DFT (PBEsol) gives a neutral V_Pb center in PbCdRb₂ (Cmcm, no. 63) (32-atom simulation cell) (remark: doubtful: the moment doesn't fit the electron count, so bands are partly filled on this k-mesh) a theoretical ε(lowest unoccupied) − ε(highest occupied) of 0.000 eV.
HSE12s gives FeZn₅Hg₃Se₉ (Cm, no. 8) (closely spaced impurity pair) a theoretical ε(lowest unoccupied) − ε(highest occupied) of 0.898 eV, a cell spin magnetic moment of 8 μ_B and a max. atomic spin moment ms of 3.678 μ_B.
r²SCAN+D3(BJ) predicts that CdAl2SnO6 (P-3m1) has a theoretical ε(lowest unoccupied) − ε(highest occupied) of 0.000 eV.
HSE06 hybrid DFT predicts that tavorite FeLiSO₄F has a theoretical ε(lowest unoccupied) − ε(highest occupied) of 4.145 eV and a max. atomic spin moment ms of 3.587 μ_B.